## Al16GeAs15 in I-43m
r2SCAN results
magnetic moment: 0.00 μB per atom

## Li2ZrN2 (lithium zirconium nitride) in P-3m1, (0001) surface
r2SCAN results
ionization energy: 2.42 eV

## Ca4Si3B18 in I-4m2
r2SCAN results
magnetic moment: 0.00 μB per atom

## AlCdMgSi2N5 in P2_1, Va(Cd)
r2SCAN, against HSE06's band edges results
defect's deepest level, from the nearer band edge: 1.51 eV

## sodium copper selenide (Na3CuSe2) in R-3c
DD-r2SCANH with spin-orbit coupling results
excess of the least direct gap over the band gap by DD-r2SCANH: 0.62 eV

## Cs-Rb-Ni-In compound CsRbNi9In11 in P-3m1
r2SCAN+rVV10 results
volume: 20.9 Å³ per atom

## scandium hafnium titanium nitride (ScHf8TiN12) in P2/m, (10-1) surface
r2SCAN results
work function: 2.16 eV

## magnesium zinc oxide (Mg3ZnO4) in P4/mmm
HSE06 results
calculated least direct gap: 5.38 eV

## K3CsSi2As4 in Pmma
HSE06 results
calculated band gap: 1.30 eV

## CoFeWTaGeSi in Pmm2
r2SCAN results
density: 11.04 g/cm³
cohesive energy: 5.93 eV/atom

## Bi3Gd3Ca2TeO13 in C2/m
r2SCAN results
volume: 18.1 Å³ per atom

## Y-Pt-Ga compound Y3Pt2Ga9 in Immm
r2SCAN results
volume: 18.3 Å³ per atom